Computed values

Mg5Rh4Pt [P4/mmm, no. 123], (110) surface plane, film thickness 6.6 Å | DFT-r2SCAN | density of states within about 0.2 eV of the Fermi level: 0.764 states/eV per atom
Ca2PtAu [P4/mmm], (110) surface, 5.0 Å film | DFT-HSE06 (remark: doubtful) | density of states within about 0.2 eV of the Fermi level: 0.339 states/eV per atom
MoCu5 [P4/mmm, no. 123], (110) surface plane, film thickness 3.6 Å | DFT-PBEsol | density of states within about 0.2 eV of the Fermi level: 0.588 states/eV per atom
Nb2Pd [Fmmm], (100) surface, 9.0 Å film | HISS+SOC | density of states within about 0.2 eV of the Fermi level: 0.736 states/eV per atom
RuCo2CuAl4 [I4/mmm, no. 139], (100) surface plane, film thickness 3.9 Å | DFT-r2SCAN (remark: doubtful) | density of states within about 0.2 eV of the Fermi level: 0.236 states/eV per atom
Sr2NiH5 [I4mm], (100) surface, 5.2 Å film | DFT-PBEsol | density of states within about 0.2 eV of the Fermi level: 0.328 states/eV per atom
ordered Zr0.75Ti0.25As [P3m1, no. 156], (11-20) surface plane, film thickness 5.6 Å | DFT-r2SCAN | density of states within about 0.2 eV of the Fermi level: 0.475 states/eV per atom
NbNi2 [P63/mmc, no. 194], (10-10) surface plane, film thickness 12.3 Å | BEEF-vdW | density of states within about 0.2 eV of the Fermi level: 1.356 states/eV per atom